Computed values

Hf$_{2}$ZrTiO$_{8}$ (R3m), at 4 GPa by DFT-PBE => conduction-band effective mass 2.51 m_e